Crystal, Space group, Case, Theory, Remark, Defect formation energy [eV]
ThPd4Al8, "C2/m, no. 12", "neutral Th_Pd defect, 26-atom cell, from the pure elements", DFT (PBEsol), -, 4.9
C14 Be2Mo, "P63/mmc, no. 194", "neutral Mo_Be defect (site 1 of 2), 36-atom cell, Be-rich", PET-OMAD-S (machine-learned potential), -, 3.5
GaAlP2, "R3m, no. 160", "neutral Ga_i defect, 28-atom cell, from the pure elements", DFT (PBEsol), doubtful: it includes the strain energy of another functional's geometry, 3.1
NbWSi4, "Cmmm, no. 65", "neutral Nb_W defect, 36-atom cell, from the pure elements", DFT (r2SCAN), -, -0.3
galena (PbS), -, "neutral V_S defect, 32-atom cell, Pb-rich", MS2, doubtful: it includes the strain energy of another functional's geometry, 1.1
Ba2HfNbO6, P4/mmm, "neutral O interstitial, 30-atom cell, from the pure elements", DFT (LDA), doubtful: it includes the strain energy of another functional's geometry, -2.1
TiTaW, "Imma, no. 74", "neutral W_Ta defect, 36-atom cell, from the pure elements", PET-OMat-S (machine-learned potential), -, 0.6
Sc4InN5, "R-3m, no. 166", "neutral V_N defect (site 2 of 3), 30-atom cell, from the pure elements", DFT (LDA), doubtful: it includes the strain energy of another functional's geometry, 2.3
BiRuO3, "R3c, no. 161", "neutral V_O defect, 30-atom cell, from the pure elements", MACE-MPA-0 (machine-learned potential), -, 3.0
MgZn3S3Te, "P3m1, no. 156", "neutral V_Te defect, 32-atom cell, from the pure elements", DFT (r2SCAN), doubtful: it includes the strain energy of another functional's geometry, 2.4
Nb2W2SSe7, P3m1, "neutral Se vacancy (site 4 of 7), 48-atom cell, from the pure elements", PET-MAD-S 1.6 (machine-learned potential), doubtful: it includes the strain energy of another functional's geometry, 2.6
Sn3PbSe4, Pm-3m, "neutral Pb-on-Se antisite (next to 6 Sn), 32-atom cell, from the pure elements", PET-OMat-S (machine-learned potential), -, 2.0